Within DFT-PBEsol, a kink on the close-packed B-type step (triangular microfacet) on the (111) surface of Cu in Fm3̄m, No. 225 (6-fold coordinated Cu site (neighbors within 3.03 Å) on vicinal (13 15 7) with 7.3 Å wide terraces and a kink–kink distance of 8.8 Å, no reconstruction) is found to have a displacement u⊥ from the bulk lattice site (normal to the vicinal plane, positive outwards) of -0.16 Å, a mean bond strain with respect to the bulk crystal of -2.8 % and an εd − EF (occupied states only) of -2.33 eV.
The [1̄21̄0] step (for a miscut toward (0001)) on the (101̄1) surface of Ru in P6₃/mmc, No. 194 (single-height step modelled by the stepped (101̄2) surface without reconstruction, terraces 6.0 Å across ending in two closely spaced planes, edge termination ranked second in stability by PBEsol, whose most undercoordinated atom is 7-coordinate Ru, for the 7-coordinate Ru atom counting neighbours out to 3.15 Å) was studied in DFT-PBEsol, where its displacement u⊥ from the bulk lattice site (normal to the vicinal plane, positive outwards) equals -0.12 Å, its mean bond strain with respect to the bulk crystal equals -2.3 % and its εd − EF (occupied states only) equals -2.52 eV.
the Al₂O₃ (011̄2) surface in R3̄c, No. 167 (corundum lattice, 17.4 Å slab model relaxed with 1×1 periodicity, cleavage through a 1.35 Å gap between atomic layers, outermost layer O on each side, Al atom 0.41 Å deeper than the outermost atom) was studied in DFT-r2SCAN, where its z − z_bulk (z along the outward surface normal) equals -0.10 Å, its magnitude of the lateral shift from the unrelaxed bulk position equals 0.14 Å, its QTAIM atomic charge equals 2.50 e and its minimum Al-O distance equals 1.773 Å.
Within DFT-PBEsol, the type A step (close-packed edge, {100}-type riser) between (111) terraces of CoSi₂ (fluorite structure, unreconstructed, Si-Co-Si trilayer-terminated terraces, single-layer step, vicinal (112) surface, terrace width 8.7 Å, most stable edge termination in PBEsol at mid-range chemical potentials, lowest-coordinated atom 5-fold Si, 1 excess Si per period relative to bulk and terraces, for the 5-fold coordinated Si atom (cutoff 2.76 Å)) is found to have a displacement u⊥ from the bulk lattice site (normal to the vicinal plane, positive outwards) of -0.18 Å and a mean bond strain with respect to the bulk crystal of -3.4 %.
the CW (112̄0) surface in P6̄m2, No. 187 (WC-type structure, 16.0 Å slab, relaxed in the 1×1 cell, cut between atomic planes 1.46 Å apart, with W and C outermost on both sides, for the W atom 1.35 Å below the outermost atom) was studied in DFT-r2SCAN (remark: r2SCAN probably overstates the clean faces' magnetism), where its z − z_bulk (z along the outward surface normal) equals 0.00 Å, its magnitude of the lateral shift from the unrelaxed bulk position equals 0.00 Å, its QTAIM atomic charge equals 1.54 e, its minimum W-C distance equals 2.147 Å and its local magnetic moment equals 0.00 μB.
Within DFT-PBEsol, the [011]-oriented step edge on the aluminum-terminated (100) face of AlRu in Pm3̄m, No. 221 (unreconstructed, one layer high, from the vicinal (6 -1 1) surface with terraces 12.6 Å wide, second lowest-energy edge termination in PBEsol at midway chemical potentials, whose least coordinated atom is Al with 4 neighbours, with 1 more Al atom per period than the crystal and its terraces would have, for the Al atom with 8 neighbours within 3.09 Å) is found to have a displacement u⊥ from the bulk lattice site (normal to the vicinal plane, positive outwards) of -0.23 Å and a mean bond strain with respect to the bulk crystal of -2.7 %.
Within DFT-r2SCAN, the (11-20) surface of AlN in P63mc (wurtzite structure, 18.6 Å slab, relaxed in the 1×1 cell, cut between atomic planes 1.55 Å apart, with Al and N outermost on both sides, for the Al atom 0.17 Å below the outermost atom) is found to have a z − z_bulk (z along the outward surface normal) of -0.19 Å, a magnitude of the lateral shift from the unrelaxed bulk position of 0.19 Å, a QTAIM atomic charge of 2.35 e and a minimum Al-N distance of 1.782 Å.
Within DFT-PBEsol, the ledge along [001] on the (110)-oriented surface of Si₂W (C11b structure, unreconstructed, one layer high, from the vicinal (210) surface with terraces 6.8 Å wide, mean over the Si atoms with 8 neighbours within 3.13 Å) is found to have a displacement u⊥ from the bulk lattice site (normal to the vicinal plane, positive outwards) of 0.02 Å and a mean bond strain with respect to the bulk crystal of -0.4 %.
The step along [1-11] on the (110) surface of NiAl in Pm-3m (unreconstructed, one layer high, from the vicinal (6 5 -1) surface with terraces 12.9 Å wide, mean over the Ni atoms with 10 neighbours within 2.98 Å) was studied in DFT-PBEsol, where its displacement u⊥ from the bulk lattice site (normal to the vicinal plane, positive outwards) equals -0.12 Å, its mean bond strain with respect to the bulk crystal equals -1.6 % and its εd − EF (occupied states only) equals -1.98 eV.
the Co (101̄0) surface in P6₃/mmc, No. 194 (17.0 Å slab model cut between planes separated by 1.42 Å, positions optimized in a (1×1) cell, cobalt site 2.05 Å deeper than the outermost atom) was studied in DFT-PBEsol, where its z − z_bulk (z along the outward surface normal) equals 0.00 Å, its magnitude of the lateral shift from the unrelaxed bulk position equals 0.00 Å, its QTAIM atomic charge equals 0.02 e, its d_min(Co-Co) equals 2.39 Å and its local magnetic moment equals 1.66 μB.
the F₂Mg (101) surface in P4₂/mnm, No. 136 (structure type: rutile, slab thickness: 17.7 Å, surface cell: 1×1 (relaxed), atomic plane spacing at cut: 1.00 Å, termination: F (both sides), atom: outermost F) was studied in DFT-r2SCAN, where its z − z_bulk (z along the outward surface normal) equals -0.04 Å, its magnitude of the lateral shift from the unrelaxed bulk position equals 0.02 Å, its QTAIM atomic charge equals -0.86 e and its minimum F-Mg distance equals 1.889 Å.
Within DFT-r2SCAN, the CTi (110) surface in Fm3̄m, No. 225 (15.3 Å thick slab, relaxed (1×1) surface cell, cleaved between planes 1.53 Å apart, both surfaces terminated by Ti and C, Ti atom 0.13 Å below the topmost atom) is found to have a z − z_bulk (z along the outward surface normal) of -0.14 Å, a magnitude of the lateral shift from the unrelaxed bulk position of 0.00 Å, a QTAIM atomic charge of 1.66 e and a minimum Ti-C distance of 2.025 Å.
Within DFT-r2SCAN, the (100) surface of C in Fd-3m (19.6 Å slab, relaxed in the 1×1 cell, cut between atomic planes 0.89 Å apart, for the C atom 0.77 Å below the outermost atom) is found to have a z − z_bulk (z along the outward surface normal) of 0.04 Å, a magnitude of the lateral shift from the unrelaxed bulk position of 0.00 Å, a QTAIM atomic charge of 0.03 e, a d_min(C-C) of 1.474 Å and a local magnetic moment of 0.03 μB.
The open step edge parallel to [112̄] between (111) terraces of Al₃Sc (L12 structure, unreconstructed, one layer high, from the vicinal (132) surface with terraces 5.8 Å wide, second lowest-energy edge termination in PBEsol at midway chemical potentials, whose least coordinated atom is Al with 6 neighbours, with 0.33 fewer Sc atoms per period than the crystal and its terraces would have, mean over the Al atoms with 9 neighbours within 3.46 Å) was studied in DFT-PBEsol, where its displacement u⊥ from the bulk lattice site (normal to the vicinal plane, positive outwards) equals 0.13 Å and its mean bond strain with respect to the bulk crystal equals 0.6 %.
the Be (101̄0) surface in P6₃/mmc, No. 194 (15.7 Å slab model cut between planes separated by 1.31 Å, positions optimized in a (1×1) cell, beryllium site 1.89 Å deeper than the outermost atom) was studied in DFT-r2SCAN, where its z − z_bulk (z along the outward surface normal) equals -0.07 Å, its magnitude of the lateral shift from the unrelaxed bulk position equals 0.00 Å and its d_min(Be-Be) equals 2.184 Å.
The A step (close-packed, with a square microfacet) on the (111) surface of NiSi2 (fluorite structure, unreconstructed, terrace ending in a whole Si-Ni-Si layer, one layer high, from the vicinal (335) surface with terraces 12.1 Å wide, lowest-energy edge termination in PBEsol at midway chemical potentials, whose least coordinated atom is Si with 5 neighbours, stoichiometric, for the Si atom with 8 neighbours within 2.80 Å) was studied in DFT-PBEsol, where its displacement u⊥ from the bulk lattice site (normal to the vicinal plane, positive outwards) equals 0.17 Å and its mean bond strain with respect to the bulk crystal equals 1.4 %.